{"formula": "BaPtSn3", "sg": "I4mm", "xc": "DFT-r2SCAN", "formation energy [eV atom⁻¹]": -0.73}
{"formula": "Rb2LiAlF6", "sg": "P-3m1", "xc": "r²SCAN0", "calculated Eg^dir [eV]": 11.34, "mass density [g/cm3]": 4.03, "energy relative to the most stable decomposition products [meV per atom]": 6}
{"formula": "CaCo2Zn3", "sg": "P6/mmm", "case": "double counting: fixed, kelvin: 600", "xc": "PBEsol+DMFT at 600 K with a fixed double counting", "spectral weight on magnetic ions normalised to the total at the poorer edge of the DMFT energy gap, assigned 0 if there is no gap or a broad band sets it [%]": 0.0}
{"formula": "Fe3TaO6", "sg": "P1", "xc": "r²SCAN+U", "volume per atom [Å3/atom]": 10.9}
{"formula": "YGa2Ge2", "sg": "R-3m", "xc": "DFT-r2SCAN", "net magnetic moment μ [μ_B/atom]": 0.00}
{"formula": "Mn3GaN", "sg": "Pm-3m", "xc": "DFT-r2SCAN", "formation energy [eV atom⁻¹]": -0.41}
{"formula": "InSnCl3", "sg": "Cmcm", "xc": "r²SCAN+rVV10", "formation energy [eV atom⁻¹]": -1.09}
{"formula": "Li2CuTaSe4", "sg": "Pma2", "xc": "r²SCAN+rVV10", "net magnetic moment μ [μ_B/atom]": 0.00}